Formula; Space group; System; Functional; Remark; Result
gas-phase reaction Ge(vinyl)Cl3 → GeHCl3 + C2H2; -; -; ωB97M-V//PBE0-D3(BJ); not checked against measurements; "reaction enthalpy ΔH_r at T = 298 K 180.2 kJ mol⁻¹; G(products) − G(reactants) at 298 K and 1 bar 139 kJ mol⁻¹; G(products) − G(reactants) at 500 K and 1 bar 110 kJ mol⁻¹; G(products) − G(reactants) at 700 K and 1 bar 80 kJ mol⁻¹"
p(2×2) asymmetric-dimer reconstruction of clean Si(100); -; "C atom (in C2H6ClSi; bonded to 3 H and Si; one of 2 alike) of reacted SiMe2Cl2 (split into C2H6ClSi (on Si) and Cl (on Si)), 0.85 nm⁻² coverage"; PBEsol ΔSCF on r2SCAN+rVV10 geometries; "its lab check passed, but had no case like this; other products may be lower"; C 1s XPS peak position on a binding-energy scale zeroed at the adsorbate-free surface's vacuum level and calibrated with one measured line 289.24 eV
zb-Al0.75Sc0.25N supercell with Zn substituted at 18.8% of the cation positions and 6.25% of the N positions emptied to compensate; -; fully relaxed, single Al27Sc12Zn9N45 SQS; PBEsol; not checked against measurements; ΔE relative to wurtzite 86.2 meV per formula unit
reaction Al(CH3CH(CH2)CH3)(Cp)* → Al(CH3CH(CH2)CH3)* + (Cp)* on Al-terminated RuAl(100); -; -; rev-vdW-DF2; -; "length of the breaking Al-C bond in the transition state 2.83 Å; imaginary frequency of the transition state (magnitude, rigid slab) 172 1/cm; net atomic Bader charges summed over the adsorbate in the transition state -0.93 e; ZPE correction to E_a,fwd -0.02 eV"
adatom of rhodium on the Rh–Si-terminated (101) facet of RhSi in the MnP structure; -; surface atoms displaced to the lowest-energy structure found in the as-cut cell; PBEsol; not checked against measurements; effective formation energy, measured from the perfectly stoichiometric bulk crystal at 300 °C 1.23 eV
monoclinic hafnium oxide; -; Ru in an interstitial position, overall spin moment 0 μB when the defect charge is 0, 1 μB when it is -1, metastable arrangement when it is -1; HSE06; one charge is never the lowest (negative U); "(0/-) charge transition level above the VBM 5.45 eV; (0/-) charge transition level below the CBM 0.27 eV"
uncoated Cu2O(111) substrate; -; ordered monolayer of the carboxylic acid C19H38O2 (R-COOH → RCOO* + H*, R = octadecyl, H* on a surface anion), Γ = 3.23 molecules nm⁻², 1/cell; r2SCAN+rVV10 on rev-vdW-DF2 geometries; "not checked against measurements; a non-stoichiometric surface may be more stable; protons moved, so the layer isn't quite the equation's product; includes a rearrangement of the surface"; energy change per molecule on reaction of the gas with the uncoated surface (negative if energy is released) -2.92 eV
gaseous SiOF; -; name: fluorooxosilicon; B2GP-PLYP-D3(BJ)//ωB97X-D3(BJ); not checked against measurements; "VIE 10.84 eV; vertical electron affinity (VEA) 2.53 eV; adiabatic electron affinity 2.86 eV; anion VDE 3.27 eV"
gaseous SiH2(OtBu); -; name: (tert-butoxo)dihydridosilicon; ωB97M-V//ωB97X-D3(BJ); -; "Si 3p character of the excess-electron orbital in the relaxed anion 64 %; Si 3s character of the excess-electron orbital in the relaxed anion 20 %; H 1s character of the excess-electron orbital in the relaxed anion 10 %; RMS radius of the excess-electron orbital in the relaxed anion 1.8 Å"
an O vacancy near the interface of amorphous Al2O3 on amorphous InGa3Zn2O8; -; 5.0 Å into the amorphous InGa3Zn2O8 from interface 1, at a site bonded to 2 Ga + 2 Zn; HSE06; one site in one model; "total spin magnetisation in charge state +1 1 Bohr magnetons; minimum Zn-Ga distance across the vacancy (q = +1) 2.95 Å; largest atomic Hirshfeld spin population, on Ga, charge state +1 0.43 Bohr magnetons"
the reaction Al(CH3)3* + RuF5* → Al(CH3)3F* + RuF4* on Ru(0001); -; -; rev-vdW-DF2; "this method puts whole depositions too far uphill; a bond is so stretched that an adsorbate may be little more than its pieces; a pose with a barely broken bond is lower"; reaction energy at infinite separation of the adsorbed species -1.82 eV
Mg/Si co-substituted wurtzite Al0.67Sc0.33N with cation-site fractions of 4.17% Mg and 4.17% Si; -; single-domain, fully relaxed Al28Sc16Si2Mg2N48 supercell, one special quasi-random structure; LDA; not checked against measurements; "elastic tensor component C11 303 GPa; elastic tensor component C12 154 GPa; elastic tensor component C13 140 GPa; elastic tensor component C33 182 GPa; elastic tensor component C44 98 GPa"
lone Ru ad-atom on Ag(100); -; -; r2SCAN+rVV10; -; "minimum adatom–Ag distance in the ground-state adsorption geometry 2.66 Å; adsorption height at the most stable site, measured from the clean surface's topmost atom 1.56 Å; atoms-in-molecules (AIM) charge at the lowest-energy site 0.11 e; unsigned Hirshfeld spin moment of the adatom in its ground-state adsorption site 2.54 Bohr magnetons"
[LaF2(H2O)6]⁺(aq); -; trigonal dodecahedral, S = 0; ωB97M-V/SMD//B3LYP-D4 with no outer waters; -; "HOMO energy -11.700 eV; orbital energy of the possibly diffuse LUMO 0.305 eV; solvation free energy (continuum model) -523.4 kJ mol⁻¹; dipole moment relative to the centre of mass 22.26 D"
gas-phase dissociative ionization e⁻ + AlCpCl → AlCl + Cp⁺ + 2 e⁻; -; -; CCSD(T)//ωB97X-D3(BJ); not checked against measurements; E_th (thermochemical, 0 K) 9.93 eV
isolated system of one neutral titanium atom and one neutral tellurium atom; -; lowest state identified, atoms colliding head-on, vs. initial relative kinetic energy; scalar-relativistic ωB97M-V; not checked against measurements; "internuclear separation at closest approach for E = 1 eV 1.924 Å; internuclear separation at closest approach for E = 3 eV 1.845 Å; internuclear separation at closest approach for E = 10 eV 1.673 Å; internuclear separation at closest approach for E = 30 eV 1.438 Å; internuclear separation at closest approach for E = 100 eV 1.140 Å; internuclear separation at closest approach for E = 300 eV 0.863 Å"
Pd adatom on freestanding h-BN monolayer with a B vacancy, biaxially stretched by 6%; -; as adsorbed; r2SCAN+rVV10; -; "Bader charge of Pd 0.82 e; site-projected moment of Pd (Hirshfeld scheme) 0.50 Bohr magnetons; net spin magnetization 1 Bohr magnetons; r_min(Pd–N) 1.93 Å"
F/α-cristobalite SiO2(101) at a coverage of 4.9 nm⁻²; -; "etch step (*O)2SiF2 + HF(g) → (*O)SiF3 + *OH (HF breaking the Si-O back bond; once the site has reacted with 1 HF), lateral cell size: 1.63 nm²"; r2SCAN+rVV10; this method missed its lab check on barriers; "reaction barrier measured from the adsorbed initial state 1.07 eV; E(TS) − E(separated reactants) 0.80 eV; E_a,rev 1.08 eV; overall energy barrier (largest rise from any state to a later one) 1.07 eV"
gaseous Si(allyl)Cl2; -; name: (allyl)dichlorosilicon; ωB97M-V//ωB97X-D3(BJ); not checked against measurements; AEA (anion rearranges) 2.47 eV
aqueous conversion of C2H6O7P2²⁻ (singlet, protonated at alcohol O and phosphoryl O ×2) to C2H6O7P2²⁻ (singlet, closed by a hydrogen bond from an acidic OH to another of its oxygens, protonated at alcohol O and phosphoryl O ×2); -; ligand, in any protonation state: 1-hydroxyethane-1,1-diphosphonate; ωB97M-V/SMD//B3LYP-D4 with 12 explicit outer waters and a learned potential's vibrations; "not checked against measurements; unsure by about 10 kJ/mol"; ΔG° at 25 °C 5.0 kJ mol⁻¹
W(110) (clean surface); -; "reaction Mo(NMe2)4 → C8H23MoN4* + H* (by C-H scission; Mo(NMe2)4 = tetrakis(dimethylamido)molybdenum) at a full inhibitor layer of butanethiol (bound by BuSH → C4H9* + S* + ½ H2; 2.7 per nm²), less one molecule per cell,, 1.48 nm² periodic slab model"; optB88-vdW//r2SCAN+rVV10; "not checked against measurements; an unconfirmed saddle"; "apparent barrier (transition state vs. separated reactants) -0.66 eV; increase in TS energy caused by the inhibitor, relative to the uninhibited surface, each at its best site 2.98 eV"
gas-phase dissociative electron attachment e⁻ + P(OMe)2 → P(OMe) + OCH3⁻; -; -; CCSD(T)//ωB97X-D3(BJ); not checked against measurements; E_th (thermochemical, 0 K) 2.06 eV
copper dialuminide (CuAl2); I4/mcm, #140; isolated 0.57 nm thick (110) slab, 5-layer slab, Al-terminated on both sides, outermost Al–Al interlayer spacing 1.35 Å before relaxation, ordered O adlayer on the top surface at 4.9 atoms/nm², transport along [001] at 300 K; r2SCAN; not checked against measurements; "ballistic-limit G/W 2.77 G₀/nm; area-normalized ballistic conductance 0.380 ×10¹⁵ S/m²; specific ballistic conductance (G/A) divided by its bulk value 0.341; conductivity normalised by its bulk value at the same constant τ 0.222; ballistic conductance relative to the clean film along the same crystal direction 0.426"
phosphosilicate glass with one P to eight Si (modelled as Si32P4O74); -; reaction Si-O + HBr → Si-Br + H-O of one molecule with one Si-O bond, at one 1.63 Å bond picked for a low transition state, with the attacked Si bonded to 4 O, and the leaving O to 2 Si at an angle of 126° to the bond; r2SCAN+rVV10; "the glass is a bond-switching model; rough, as the saddle's unstable mode wasn't resolved; the attacked bond doesn't fully break"; ZPE correction to the barrier measured from the separated reactants (free gas and empty glass) 0.07 eV
a-InGaZnO4 at a low density of 5.53 g/cm³; -; "Ga atom (bonded to 4 O; 2.92 Å from the defect) at an O vacancy holding one H (charge +1; as H on metal; the missing O was bonded to 2 In and 1 Ga; nearest metals In at 2.0 Å, In at 2.2 Å, Ga at 2.9 Å, Ga at 3.1 Å and Zn at 3.2 Å)"; HSE06 on r2SCAN geometries; "such values missed their lab check; a learned potential made the glass; the sign means little, as η is near 1"; nuclear quadrupole coupling constant C_Q of ⁷¹Ga -13.6 MHz
Al(acac) adsorbed on Mo(111); -; acac: acetylacetonate; optB88-vdW//rev-vdW-DF2; the same calculation in rev-vdW-DF2 missed its lab check; formation energy ΔE_f with respect to solid aluminum and gaseous CH4, H2O and H2 0.85 eV
bixbyite indium oxide; Ia-3, #206; Ni substitutional on In, In site, CN = 6 (O), d_avg = 2.18 Å, M = 1 μB (q = 0), 2 μB (q = -1); DD-r2SCAN; such values missed their lab check; "Franck–Condon shift d_FC in charge state 0, from the geometry of charge state -1 0.89 eV; Huang–Rhys factor on the q = 0 potential energy surface, starting from the q = -1 structure 21; effective phonon energy ħΩ in charge state 0, along the 0/-1 configuration coordinate 38 meV; Franck–Condon shift d_FC in charge state -1, from the geometry of charge state 0 1.17 eV; Huang–Rhys factor on the q = -1 potential energy surface, starting from the q = 0 structure 29; effective phonon energy ħΩ in charge state -1, along the 0/-1 configuration coordinate 36 meV"
wurtzite AlN with Ti on 2.08% of the cation sites and C on 2.08% of the anion sites; -; stress-free, one quasi-random Al47TiCN47 cell; r2SCAN+rVV10; -; "effective coordination number of Al 4.0; average bond length l_av of Al 1.892 Å; effective coordination number of Ti 4.0; average bond length l_av of Ti 1.939 Å; effective coordination number of N 4.0; average bond length l_av of N 1.892 Å"
cobalt aluminide (CoAl); Pm-3m, #221; O bound to the Co vacancy, O coordination: 1 Co + 4 Al, incl. E_f(V_Co) vs. elemental Co, O source: H2O, H2 released; r2SCAN; "not checked against measurements; run without spin, though r2SCAN would give the crystal moments"; "heat of solution without zero-point correction 1.52 eV; zero-point-corrected energy of solution ΔE_sol 1.29 eV"
monoclinic ZrO2(-111) hydroxylated to 4.5 bridged OH groups/nm²; -; "N atom (in C7H11HfN; bonded to 2 C and Hf, and to Zr of the surface) of the adsorbed product of the step O-H* + O-Hf(C5H5)(NMe2)2* → (O)2Hf(C5H5)(NMe2)* + HNMe2 (earlier: HfCp(NMe2)3 binds at O-H and loses NMe2 as HNMe2), 0.75 nm⁻² coverage"; HSE06 ΔSCF on r2SCAN+rVV10 geometries; "its lab check passed, but had no case like this; the product may have lower forms"; N 1s XPS peak position on a binding-energy scale zeroed at the adsorbate-free surface's vacuum level and calibrated with one measured line 402.92 eV
Zr_Rh defect 4.3 Å below the Rh(111) surface; -; -; rev-vdW-DF2; this method missed its lab check on pure metals; E_f(Zr_Rh) with respect to solid Zr and Rh -2.12 eV
wurtzite AlN with La on 16.7% of the cation sites, with the dopants confined to every second basal plane; -; stress-free, Al40La8N48 cell; r2SCAN+rVV10; this method missed its lab check; "in-plane optical dielectric constant (perpendicular to c) 5.26; out-of-plane optical dielectric constant (parallel to c) 5.12"